First-principles data

crystal	symmetry	method	remark	minimum optical phonon frequency ω_min at the Γ point (imaginary modes negative) [cm-1]
Al2Se2ClBr	Cm, no. 8	PET-OMAD-S+D3(BJ) (machine-learned potential)	doubtful: it relaxed to a cell whose proportions differ from the given one's by over 8%	40.72
SrNiZnAl2	I4mm, no. 107	HSE	-	111.9